Within DFT-r2SCAN, hexagonal ordered HfSb0.5As0.5 (#194) is found to have a states at Fermi level with spin-orbit coupling of 0.22 per eV per atom.
Within DFT-r2SCAN, Pd4Pt5Sn4 (I4/m) is found to have a states at Fermi level with spin-orbit coupling of 0.42 per eV per atom.